- ordered Ag2Te0.5Se2.5 (I4/m), (110) surface plane, 12.3-Å-thick slab: PET-OMat-S (machine-learned potential) surface energy 0.29 J/m2
- potassium tetrachloroferrate(III) (KFeCl4) (P21/c), (001) surface plane, 14.6-Å-thick slab: r2SCAN+rVV10 (remark: doubtful: it includes the strain energy of another functional's geometry) surface energy 0.12 J/m2
- CeRuSn (C2/m), (001) surface plane, 14.4-Å-thick slab: r2SCAN+rVV10 surface energy 1.45 J/m2
- Mg3Y4Ru2 (P2/m), (110) surface, 6.8 Å film: AM05 (remark: doubtful: it includes the strain energy of another functional's geometry) surface energy 1.27 J/m2
- Fr2TlRhF6 (Fm-3m), (110) surface, 13.1 Å film: HSE06 surface energy 0.23 J/m2
- AlGa2In2N5 (C2), (100) surface plane, 3.7-Å-thick slab: MS1 (remark: doubtful: it includes the strain energy of another functional's geometry) surface energy 2.16 J/m2
- Pd2PtSn2 (Cmc21), (100) surface plane, 6.5-Å-thick slab: r²SCAN surface energy 1.16 J/m2
- hexagonal lanthanum oxysulfide (P-3m1), (11-20) surface plane, 6.0-Å-thick slab: GGA-PBEsol surface energy 1.00 J/m2
- Ga3La (C2/m), (001) surface plane, 13.9-Å-thick slab: HSE06 (remark: doubtful: it includes the strain energy of another functional's geometry) surface energy 1.00 J/m2
- PdAg4Zn5 (P4/mmm), (101) surface, 6.0 Å film: r²SCAN surface energy 1.18 J/m2
- Ni4PdPt2 (R3m), (11-20) surface plane, 6.6-Å-thick slab: PET-OMat-S (machine-learned potential) surface energy 2.02 J/m2
- Al3RhRu2 (P-3m1), (10-10) surface plane, 14.6-Å-thick slab: HSE06 (remark: doubtful: it includes the strain energy of another functional's geometry) surface energy 2.93 J/m2